At the r2SCAN+rVV10 level, Sc₂S₃ (#167) shows a density of 2.94 g/cm³ and an atomisation energy per atom of 5.71 eV atom⁻¹. When Sc2S3 (Fddd) is measured, the cohesive energy is 5.71 eV per atom (heats of formation). When Sc2S3 (orthorhombic, Fddd) is measured, the density is 2.91 g/cm³ (298 K).

At the r2SCAN+rVV10 level, MgZnNiPtS₄ (#1) shows a calculated VBM–CBM gap of 0.77 eV.